DFT results

We ran r²SCAN on As replacing Se in Ag2BeGeSe4 (space group I-4) (1 of 16 replaced) and found that its substitution energy is 1.43 eV.
When Sn replacing Ga in Ga2Fe3 (space group R-3m) (1 of 14 replaced) is calculated with GGA-PBEsol, the substitution energy is 0.87 eV.
We ran MACE-MPA-0 (machine-learned potential) on Au substituting for Cu (next to 3 In and 6 Y) in YCuIn (space group P31m) (1 in 9) and found that its substitution energy is -1.00 eV.
When Pd replacing Rh (site 2 of 2) in RhSi3As2 (space group P1) (1 of 6 replaced) is calculated with PET-OMat-S (machine-learned potential), the substitution energy is 0.66 eV.
We ran vdW-DF3-opt2 on Ge replacing Ga in GaPt2Sc2 (space group Immm) (1 of 6 replaced) and found that its substitution energy is 0.21 eV.
We ran HSE on Ca replacing Au in AuNb3 (space group Pm-3n) (1 of 8 replaced) and found that its substitution energy is 3.74 eV.
We ran HSE on Sn replacing Ti in Zn3Ti3N (space group Fd-3m) (1 of 12 replaced) and found that its substitution energy is 2.81 eV.
When Se substituting for Te (site 5 of 7) in Bi2Sb4S2Te7 (space group P3m1) (1 in 21) is calculated with HSE06+D3(BJ) (remark: doubtful: the cells may differ in a second way, such as a distortion that only some of them made, so their differences needn't come from the stated change), the substitution energy is -0.23 eV.
When Zr substituting for Ca in CaCu2O3 (space group Pmmn) (1 in 8) is calculated with HSE (remark: doubtful: it includes the strain energy of another functional's geometry), the substitution energy is -3.34 eV.
We ran DFT-LDA on N replacing P (site 1 of 7) in AlGa7P7As (space group Cm) (1 of 14 replaced) (remark: doubtful: it includes the strain energy of another functional's geometry) and found that its substitution energy is 0.25 eV.
We ran GGA-PBEsol on Nb replacing In in D019 InNi3 (1 of 6 replaced) and found that its substitution energy is -1.04 eV.
We ran PET-OMat-S (machine-learned potential) on Si substituting for B (site 3 of 3) in AlB6N7 (space group C2) (1 in 24) (remark: doubtful: the cell isn't fully relaxed) and found that its substitution energy is 1.09 eV.
We ran r²SCAN on Ge substituting for Ga (next to 2 Ca, 8 Ga and 2 Ir) in CaIrGa4 (space group Pmma) (1 in 16) and found that its substitution energy is 0.30 eV.
When Zn replacing Al in Al2Sr3Ge4 (space group C2/m) (1 of 6 replaced) is calculated with r²SCAN, the substitution energy is 0.28 eV.
When Si substituting for O (site 6 of 8) in BiNbO4 (space group P-1) (1 in 16) is calculated with r2SCAN+D3(BJ)-ATM, the substitution energy is 7.17 eV.
When Hg replacing Zn in ZnPt3La4 (space group Pmm2) (1 of 4 replaced) is calculated with HSE, the substitution energy is -0.35 eV.